Computed values

A C atom (bonded to 1 H at 1.08 Å and 3 C at 1.64 to 1.65 Å; 0.9 Å from the defect's centre; 0.9 Å into the 4H-SiC from the interface at the Si face (0001) of 4H-SiC) at a regular C-C bond with added F (charge -1; 0.2 Å into the 4H-SiC from the interface at the Si face (0001) of 4H-SiC) in a stack of 4H-SiC with SiO2 films on its polar faces (model 4) was studied in HSE06 ΔSCF (remark: atoms' shifts narrowly missed their lab check; one small model of the interface; the passivant doesn't stay bonded at the defect), where its C 1s binding energy shift with respect to the average in the interior of defect-free 4H-SiC equals 2.16 eV.
Antisite disorder in Al2Ti (space group Cmmm) (long-range order parameter -0.01, where 1 is ordered and 0 random, begun with parallel moments, atoms at rest, averaged over directions) was studied in LDA + Kubo-Greenwood on PBEsol geometries (remark: not checked against measurements; relaxed without spin), where its single-spin-channel residual resistivity ρ0 (spin parallel to the initial magnetisation) equals 290 μΩ-cm and its spin-resolved residual resistivity for spin opposite to the starting magnetization equals 290 μΩ-cm.
Within ωB97M-V/SMD//B3LYP-D4 with 12 explicit outer waters, the aqueous equilibrium [Mg(C2H4NO2)(H2O)4]⁺ ⇌ [Mg(C2H4NO2)(OH)(H2O)3] + H⁺ (ligand, in any protonation state: glycinate) (remark: this method missed its lab check; the method's mean absolute error on like measurements is 1.6 log units) is found to have a negative base-10 logarithm of the acid dissociation constant at 25 °C of 10.0 and a standard-state reaction Gibbs free energy (25 °C) of 57.0 kJ/mol.
In on Hf's site near the interface of amorphous HfO2 on amorphous InGa3Zn2O8 (0.4 Å into the amorphous HfO2 from interface 1, at a site bonded to 6 O) was studied in hybrid DFT (HSE06) (remark: one site in one model; a metastable level; involves a charge at which the stack's own anions bond to each other; not converged with the cell's size; this method missed its lab check), where its Et − Ev (+1/0), a-InGa3Zn2O8 equals 2.27 eV, its CTL (+1/0) depth below the a-InGa3Zn2O8 CBM equals 0.59 eV, its Et − Ev (+1/0), a-HfO2 equals 1.71 eV and its CTL (+1/0) depth below the a-HfO2 CBM equals 3.85 eV.
the gas-phase ligand exchange Cu(P(CH3)3)(acac) + AlCl3 → Cu(P(CH3)3)Cl + Al(acac)Cl2 (acac: acetylacetonate) was studied in ωB97M-V//ωB97X-D3(BJ), where its κ_Eck at 100 °C for the highest-lying TS equals 1, its κ_Eck at 200 °C for the highest-lying TS equals 1, its κ_Eck at 300 °C for the highest-lying TS equals 1 and its κ_Eck at 400 °C for the highest-lying TS equals 1.
Mn substituting for Al at the Al core of a 90° Shockley partial in cubic aluminum arsenide (AlAs) (space group F-43m) (Burgers vector 1/6⟨112⟩, line along ⟨110⟩, glide plane (111), core structure: glide set, with the double-period reconstruction, one defect per 16.1 Å of line) was studied in DFT (r2SCAN) (remark: not checked against measurements; includes the potential of a charged line, which depends on the cell), where its core-site defect level (+1/0) above bulk Ev equals 1.18 eV and its core-site defect level (0/-1) above bulk Ev equals 1.25 eV.
the reaction HCOOH* → HCOO* + H* on Mo(110) precovered with 6.2 O per nm² (1.12 nm² cell) was studied in r2SCAN+rVV10//rev-vdW-DF2 (remark: the same calculation in rev-vdW-DF2 missed its lab check on clean surfaces' barriers; the barrier may be too high, as the path starts above the reactants' lowest state), where its forward activation barrier from the adsorbed reactant equals 0.69 eV.
Within hybrid DFT (HSE06), an interstitial C defect in the near-interface region of an Al2O3/4H-SiC(0001) stack (3.1 Å into the amorphous Al2O3 from interface 1, the Si face, (0001), of 4H-SiC against Al2O3, bonded to 1 Al + 2 O at charge +2, bonded to 4 Al at charge -4) (remark: one site in one model; the defect moves or rebonds away from this site; its depth differs with its charge) is found to have a net spin polarization N↑ − N↓ in charge state -3 of 1 μB, a nearest-neighbor distance of the C atom, to Al, charge state -3 of 1.891 Å, an IAO charge of the C atom, charge state -3 of -0.98 e and a highest Hirshfeld atomic spin density, on C, q = -3 of 0.63 μB.
AlH(CH3)2 on aluminum-terminated γ-TiAl(110) with a pre-existing chlorine coverage of 8.8 atoms per nm² (1.37 nm² cell) was studied in optB88-vdW//rev-vdW-DF2 (remark: the same calculation in rev-vdW-DF2 missed its lab check on clean surfaces; the surface itself rearranges; the layer rearranges into a lower form than its reference; it may split as it lands; the layer has a lower arrangement that the search missed; the search may have missed a lower arrangement of the layer; may include a further rebuilding of the surface; the layer is metastable), where its adsorption energy E_ads (negative = bound) equals -1.59 eV.
Within HSE06 on r2SCAN geometries, an O atom (neighbours Ga at 1.97 Å (which has 5 O), Zn at 2.01 Å (4 O), In at 2.19 Å (4 O), In at 2.27 Å (4 O); 2.77 Å from the defect) at an O vacancy with one H 3.5 Å away (charge 0; as H on metal; the missing O was bonded to 3 In; the metals nearest to the vacant site are In at 2.0 Å, In at 2.3 Å, In at 2.5 Å, In at 2.8 Å and Zn at 3.4 Å) in amorphous mixed oxide of indium, gallium and zinc in the atomic proportions 5:1:6 (remark: not checked against measurements; a learned potential made the glass; it may ionize in a larger cell; this form is never the stable one in HSE06) is found to have a Fermi contact coupling A_iso of ¹⁷O of -60.7 MHz, a ¹⁷O hyperfine principal value (smallest in magnitude) of -48.1 MHz, a principal value of A(¹⁷O) with the second-largest magnitude of -48.9 MHz and a principal ¹⁷O hyperfine coupling constant of largest magnitude of -85.0 MHz.
Within r2SCAN+rVV10, rs-AlN with 8.33 cation% Zn and 8.33 cation% Sn (stress-free, one quasi-random Al40Zn4Sn4N48 cell) is found to have a V per cation of 17.44 Å³.
Within DFT (r2SCAN), an O atom (bonded to 1 Ga and 3 Zn; 2.79 Å from the defect) at interstitial H (charge -1; as H on metal; nearest metals Zn at 1.7 Å, Ga at 1.7 Å, Ga at 2.7 Å, Zn at 2.8 Å and Zn at 3.1 Å) in amorphous Ga-Zn mixed oxide with a molar Ga-to-Zn ratio of 1:2 (remark: such values missed their lab check; a learned potential made the glass; usually not the lowest form at this charge) is found to have a ¹⁷O quadrupole coupling constant (C_Q) of 1.70 MHz and a quadrupolar asymmetry parameter ηQ of 0.71.
Lu-doped polar orthorhombic HfO2 (Pca2₁) with Lu on 6.25% of cation sites and charge-compensating vacancies on 1.56% of O sites ((111) film at 0% biaxial strain, one quasi-random Hf30Lu2O63 cell, single domain, axis 1 the long one and 3 along the polarization as counted from fluorite) was studied in DFT (r2SCAN) (remark: not checked against measurements), where its e33 equals -1.09 C m⁻², its e31 equals -1.55 C m⁻², its e32 equals -1.32 C m⁻², its e15 equals -0.24 C m⁻² and its e24 equals 0.61 C m⁻².
Within transition-state theory with Eckart tunneling on PW6B95-D3(BJ)//ωB97X-D3(BJ), the metathesis reaction Ti(CH3)Cl3 + SiH2I2 → Ti(CH3)Cl2I + SiH2ClI in the gas phase (remark: not checked against measurements) is found to have a log10 of the bimolecular rate constant in cm³/(molecule·s) at 100 °C (high-pressure limit) of -27.3, a log10 of the bimolecular rate constant in cm³/(molecule·s) at 200 °C (high-pressure limit) of -24.8, a log10 of the bimolecular rate constant in cm³/(molecule·s) at 300 °C (high-pressure limit) of -23.1 and a log10 of the bimolecular rate constant in cm³/(molecule·s) at 400 °C (high-pressure limit) of -21.9.
PtSSe on ZrS2 with the S plane at the interface (S-Pt-Se upward), sliding from AbC AbC to AbC BcA stacking (sites lettered from the bottom, anions in capitals, strained to a common lattice) was studied in r2SCAN+rVV10 (remark: not checked against measurements), where its unit-cell parameter equals 3.640 Å, its equibiaxial strain in the ZrS2 layer equals -1.01 %, its biaxial strain of the PtSSe (S-Pt-Se from the bottom) layer equals 0.92 %, its magnitude of the dipole-induced potential step across an isolated PtSSe layer on this lattice equals 0.736 V, its electrostatic potential step change (top − bottom, in vacuum) equals 85.2 mV and its switchable out-of-plane polarization P_2D (half the absolute change in dipole per area) equals 0.377 pC/m.
Within r2SCAN on HSE06 geometries, a complex of Ge replacing Al and Ge replacing Al in corundum (alumina) (charge -1, spin 1/2, about C1 symmetry, nucleus: O with 3 Al at 1.85 to 1.98 Å and 1 Ge at 2.14 Å, 2.14 Å from the atom with the most spin) (remark: this charge is never the stable one) is found to have an electric quadrupole interaction constant eQV_zz/h of O-17 of 2.20 MHz and a net unpaired spin inside the atomic Voronoi polyhedron of 0.049 electrons.
He bound to the N vacancy in cubic zirconium nitride (ZrN) (space group Fm-3m) (He next to 3 Zr and 3 N) was studied in PBEsol on rescaled r2SCAN geometries (remark: not checked against measurements), where its binding energy Eb between the vacancy and the He interstitial (zero-point vibrations omitted, positive if binding is favourable) equals 0.91 eV and its trapping energy of interstitial helium at the vacancy (positive if trapping is favourable, including r2SCAN zero-point energy) equals 0.94 eV.
Within harmonic transition-state theory on optB88-vdW//rev-vdW-DF2, the reaction Ru(C6H6)(chd)* + O* → Ru(chd)* + cyclo[CH(O)CHCHCHCHCH]* on Ru(10-11) (chd: 1,3-cyclohexadiene) (remark: the same calculation in rev-vdW-DF2 missed its lab check on barriers; an adsorbate's ring lies on the surface, and has nearly left its metal; only an estimate, as no saddle converged) is found to have a log10(k_rev/s⁻¹) at 300 °C, per site at unit coverages of -13.7.
A complex of F replacing O and C replacing O in HZO (HfZrO4) (space group Pc) (polar orthorhombic phase, Hf and Zr in alternate (001) planes, charge 0, spin 1/2, on the O site with 1 Hf and 2 Zr at a mean 2.11 Å and the O site with 2 Hf and 2 Zr at a mean 2.19 Å, about C1 symmetry) was studied in hybrid DFT (HSE06) (remark: this charge is never the stable one), where its total carbon spin population equals 0.68 electrons, its total fluorine spin population equals 0.00 electrons, its total hafnium spin population equals 0.05 electrons, its total oxygen spin population equals 0.19 electrons and its total zirconium spin population equals 0.08 electrons.
One impact of a neutral 35 eV Ar atom on Si0.5Ge0.5(100)-(2×1):Cl surface with one Cl bonded to each dimer atom (incident along the normal, aimed at a point 0.1 Å from the middle of the widest gap between the top atoms, on a line that passes 1.85 Å from Ge 1.2 Å below the top and 0.23 Å from Ge 2.5 Å below the top, slab at 0 K) was studied in r2SCAN molecular dynamics (remark: the slab is thin for this impact; one trajectory, not a mean), where its largest depth attained by Ar along the inward normal from the uppermost host atom (negative above it) equals 1.29 Å.
Within PBEsol ΔSCF on r2SCAN+rVV10 geometries, a Cl atom (bonded to Ta; Cl-Ta 2.26 Å) of intact adsorbed TaCl5 on bare Ge(100) slab with p(2×2) dimer buckling (coverage 0.78 per nm²) (remark: not checked against measurements; less sure, as electrons probably drifted into a level that the hole pulls down) is found to have a Cl 2p3/2 binding energy shift with respect to the mean Cl bonded to Ta in the free TaCl5 molecule (5 atoms) of -1.73 eV.
The band of the O-H stretch of OH bonded to two Hf (one mode per cell) at the reacting site before the step O-H* + HfCl4 → O-HfCl3* + HCl on a-HfO2 surface at a coverage of 6.7 OH/nm² (1.2 nm² cell) was studied in DFT (PBEsol) (remark: not checked against measurements; one small patch, and a learned potential made the glass), where its IR intensity per cell with the field normal to the surface equals 46 km/mol.
An O atom (neighbours Zn at 1.91 Å (which has 4 O), Zn at 1.94 Å (4 O), Zn at 1.95 Å (4 O), Zn at 2.11 Å (4 O)) in amorphous In-Zn oxide (In:Zn = 1:5) (defect-free, quenched sample 4, 1 eV broadening, energy scale calibrated to ZnO's measured peak) was studied in LAK with a full core hole on r2SCAN geometries (remark: not checked against measurements; a learned potential made the glass), where its cross-section at the top of the only O K-edge NEXAFS peak equals 1.10 Mb.
an unsupported w-AlN(10-10) film (P6_3mc, 6 cation layers) (3×2 cell, bare, doped with 1 In for Al per 92 Å² cell, dopants in the middle layers) was studied in one-shot HSE06 on r2SCAN+rVV10 orbitals and geometries (remark: not checked against measurements; the k-mesh can miss a band edge), where its surface ionization potential on the side where the vacuum level lies higher equals 6.46 eV, its ionisation energy on the lower-vacuum-level side equals 6.42 eV, its EA (higher-vacuum-level surface) equals 2.51 eV, its depth of the conduction band minimum below the lower of the two surface vacuum levels equals 2.48 eV and its calculated VBM–CBM gap (counting any surface states) equals 3.95 eV.
Within CCSD(T)//ωB97X-D3(BJ), gaseous Al(allyl)3 (name: tris(allyl)aluminium) (remark: not checked against measurements) is found to have an IP_vert of 8.35 eV, an adiabatic IP (cation undergoes rearrangement) of 7.77 eV, an adiabatic electron affinity EA_ad (anion undergoes rearrangement) of 0.30 eV and a vertical detachment energy of the rearranged anion of 1.27 eV.
A complex of Zn replacing Ga and Li replacing Ga in gallium nitride (GaN) (charge -1, spin 1, about Cs symmetry, nucleus: N with 3 Ga at 1.91 to 1.92 Å and 1 Zn at 2.03 Å, 5.32 Å from the atom with the most spin) was studied in hybrid DFT (HSE06), where its ¹⁴N A-tensor eigenvalue of smallest magnitude equals 2.69 MHz, its principal component of A(¹⁴N) with the second-largest magnitude equals 2.72 MHz, its largest-magnitude principal component of the nitrogen-14 hyperfine interaction equals 8.77 MHz and its core-polarization correction to the ¹⁴N Fermi-contact hyperfine coupling equals -1.96 MHz.
Within r2SCAN+rVV10//rev-vdW-DF2, the Si3H8* + F* → SiH3SiH2SiH2* + HF* step on the (110) facet of tetragonal-phase MoSi2 with Mo/Si termination (remark: the same calculation in rev-vdW-DF2 missed its lab check; an adsorbate has partly split) is found to have an ETS − EIS, with the reactants adsorbed separately as the initial state of 1.36 eV.
Within DFT (r2SCAN), interstitial Cl at the perfect 60° dislocation in Si (space group Fd-3m) (Burgers vector 1/2⟨110⟩, line along ⟨110⟩, glide plane (111), core structure: glide set, with a 5/7 ring and its core atoms paired along the line, one defect per 15.4 Å of line) (remark: this method missed its lab check) is found to have a binding energy to the dislocation (positive = attractive) at a Fermi level 0.21 eV above the VBM of 2.47 eV and a binding energy to the dislocation (positive = attractive) at a Fermi level 0.34 eV above the VBM of 2.47 eV.
an unbroken Si–Si bond near the interface of SiO2 with relaxed Si0.25Ge0.75(001) (0.7 Å into the Si0.25Ge0.75 from interface 2, total charge 0, reaction: Si-Si + HF → Si-F + H-Si) was studied in HISS (remark: one path at one site in one model; not checked against measurements), where its EIS − E(site⁰) − E(HF, gas) equals -0.03 eV, its apparent reaction barrier measured from the isolated neutral site and gaseous HF equals 1.95 eV and its final-state energy on the reaction path, measured from the unreacted neutral site and isolated HF equals -0.04 eV.
The reaction O-NbF4* + H2O → O-NbF3(OH)* + HF (co-reactant's ligand exchange; following O-H* + NbF5 → O-NbF4* + HF; the grafted Nb is bonded to one O and one OH of the surface) on α-cristobalite SiO2(101) at a hydroxyl coverage of 4.9 nm⁻² (one OH per silanol Si) (1.63 nm² cell) was studied in transition-state theory on r2SCAN+rVV10 (remark: this method missed its lab check on barriers; the products lie above the transition state), where its log10 of the rate constant (s⁻¹) for reaction from the adsorbed state at 400 °C equals 5.9.
Within RPBE ΔSCF on r2SCAN+rVV10 geometries, a surface Cu atom (bonded to 9 Cu, and to Sn of the adsorbate; level with the adsorbate-free surface's top heavy atom; one of 3 alike) beside reacted Sn(NMe2)4 (split into C6H18N3Sn (on Cu) and C2H6N (on Cu)) on bare Cu(111) surface (coverage 0.67 per nm²) (remark: its lab check passed, but had no case like this; other products may be lower) is found to have a Cu 2p3/2 core-level binding energy relative to EF (calibrated against one experimental peak) of 932.85 eV and a Cu 2p3/2 relative binding energy (substrate line set to zero) of 0.04 eV.
Within harmonic transition-state theory on RPBE//rev-vdW-DF2, the reaction CH3N(CH)CH3* → N(CH3)2* + CH* on Al/Cu-terminated θ-CuAl2(101) is found to have a log₁₀ of the forward rate constant kf (s⁻¹) at 200 °C of 6.2, a log₁₀ of the forward rate constant kf (s⁻¹) at 300 °C of 7.5, a log₁₀ of the forward rate constant kf (s⁻¹) at 400 °C of 8.5 and a log10(k_rev/s⁻¹) at 300 °C, per site at unit coverages of 1.8.